{"compound": "short-circuited IrAl(001)/Al0.67Sc0.33N(0001)/IrAl(001) capacitor with a wurtzite film and Ir-terminated electrodes", "system": "abrupt-interface single-domain slab with 8 cation planes, minority cations forming ordered zigzag chains, film lattice imposed in plane on CsCl-type IrAl", "method": "LDA on r2SCAN+rVV10 geometries", "remark": "the same calculation in HSE06 missed its lab check; the electrode is strained by up to 5.7%", "n-type Schottky barrier with polarisation pointing away from the interface [eV]": 1.38, "Schottky barrier for electrons Φ_Bn (P toward the contact) [eV]": 0.98, "hole Schottky barrier height with polarization pointing away from the interface [eV]": 1.26, "Φ_p (P pointing toward the interface) [eV]": 1.67}
{"compound": "free pair of neutral zinc and bromine atoms", "system": "μ < 0 if Br is δ−, lowest-energy electronic solution found", "method": "scalar-relativistic r2SCAN", "μ at 1.2 Å separation [D]": 0.99, "μ at 1.3 Å separation [D]": 0.81, "μ at 1.4 Å separation [D]": 0.62, "μ at 1.5 Å separation [D]": 0.42, "μ at 1.6 Å separation [D]": 0.18, "μ at 1.8 Å separation [D]": -0.42}
{"compound": "CH3NHCCH2(ads) → CH2CNHCH2(ads) + H(ads) on CoSi(100) with mixed Co/Si termination", "method": "optB88-vdW//rev-vdW-DF2", "remark": "the same calculation in rev-vdW-DF2 missed its lab check", "barrier height from the adsorbed reactant to the transition state [eV]": 1.04}
{"compound": "a-In–Ga–Zn–O with cation ratio In:Ga:Zn = 1:1:2", "system": "In atom (bonded to 7 O at 2.12 to 2.52 Å), pristine, quenched model 5", "method": "HSE06 on r2SCAN geometries", "remark": "such values missed their lab check, which had only other elements; a learned potential made the glass", "quadrupole coupling constant C_Q of ¹¹⁵In [MHz]": -122}